Calculated properties

Measurements on Ga0.5In0.5As (alloy) find a band gap of 0.8 eV (polycrystal, 100 K, direct, n = 5e16 to 2.5e18 cm-3, photoconductivity). With r2SCAN0, we obtain for CuPt-ordered Ga0.5In0.5As a calculated electronic band gap of 1.05 eV. With MEAM (force field), we obtain for CoFe3 [Cmmm, No. 65] an average volume per atom of 11.6 Å^3/atom. Calculations on AuYO2 [P6_3/mmc, No. 194] (ε_biax = +1.5% in the (0001) plane) with DFT (PBE) yield a softest optical mode frequency at q = 0 (negative if unstable) of 27.94 cm⁻¹, an average high-frequency dielectric constant of 5.328, an isotropically averaged refractive index n(λ → ∞) of 2.308 and a double refraction (ne − no) of -0.072. Calculations on Be3ZnS3Se [R3m] with DFT (PBEsol) yield a conduction-band effective mass of 0.38 m_e.